First-principles data

Q: What does r2SCAN give for Ni3PtN in Pm-3m?
A: The computed band gap is 0.00 eV.

Q: What does HSE06 give for FeSn2F11 in Ibam?
A: The computed band gap is 4.66 eV.

Task: estimate the HSE06 result for CaSn2Sb2 in R-3m.
Answer: computed band gap 0.00 eV

Q: What does HSE06 give for BiLi₃Mg₂O₆ in C2/m, monoclinic?
A: The computed band gap is 3.73 eV.